{"formula": "F-43m ErNiSb(110) on Fd-3m Si(110)", "xc": "r2SCAN+rVV10", "separation work [J/m²]": 2.23, "smallest cross-interface atomic separation [Å]": 2.28, "interface dipole potential step ΔV [eV]": -1.31}
{"formula": "monoclinic Ba₃As₁₄ (001) covered by hexagonal InGaO₃ (10-12)", "xc": "r2SCAN+rVV10", "separation work [J/m²]": 0.724, "smallest cross-interface atomic separation [Å]": 1.82, "interface dipole potential step ΔV [eV]": 0.271}
{"formula": "I41/amd Sn(101) on Fm-3m NiSi2(111), fit 2", "xc": "r2SCAN+rVV10", "separation work [J/m²]": 1.37, "smallest cross-interface atomic separation [Å]": 2.65, "work function difference (film minus the substrate) [eV]": -0.171}
{"formula": "cubic ZnAl₂O₄ (110) covered by rhombohedral Ni₃S₂ (01-12), coincidence cell 2", "xc": "r2SCAN+rVV10", "remark": "this method failed a lab check: work of separation", "separation work [J/m²]": 1.13}